Rh substituting for Hf (Rh_Hf) in monoclinic HfO₂ (total magnetic moment 1 μB for q = -4 and 0 μB for q = -5) was studied in DD-r²SCAN (remark: one charge is never the lowest (negative U); such barriers missed their lab check, and real ones can be far lower), where its E_b,n (classical, CC diagram, q = -4 before capture) equals 0.04 eV and its Marcus barrier for conduction-band electron capture by the -4 charge state equals 0.02 eV. Within HSE, Ta substituting for Si (Ta_Si) in β-Si₃N₄ (total magnetic moment 1 μB for q = 0 and 0 μB for q = -1) (remark: the spin is unsure; a lower electronic state was found; such barriers missed their lab check, and real ones can be far lower) is found to have an E_b,n (classical, CC diagram, q = 0 before capture) of 0.11 eV, a Marcus barrier for conduction-band electron capture by the 0 charge state of 0.03 eV and a Marcus barrier height for hole trapping at the defect with charge -1 of 2.34 eV. Within HISS, a Ga-on-N antisite defect (Ga_N) in Ga1 N1 (total magnetic moment 3 μB for q = +1 and 2 μB for q = 0) (remark: from an extrapolated curve; such barriers missed their lab check, and real ones can be far lower) is found to have an E_b,n (classical, CC diagram, q = +1 before capture) of 0.30 eV. Interstitial Au in α-quartz SiO2 [P3221] (net spin 1 μB at charge 0 and 0 μB at charge -1, in a metastable form at charge -1) was studied in DD-r²SCAN (remark: one charge is never the lowest (negative U); such barriers missed their lab check, and real ones can be far lower), where its E_b,n (classical, CC diagram, q = 0 before capture) equals 0.92 eV and its Marcus barrier for conduction-band electron capture by the 0 charge state equals 1.05 eV. Within HISS, Pd on Si's site in diamond cubic Si [Fd-3m] (net spin 1 μB at charge +1 and 0 μB at charge 0) (remark: the spin is unsure; a lower electronic state was found; the carrier changes its orbital on the way; such barriers missed their lab check, and real ones can be far lower) is found to have a hole capture barrier E_b (classical, CCD, initial charge state q = 0) of 0.15 eV and a Marcus barrier height for hole trapping at the defect with charge 0 of 0.09 eV.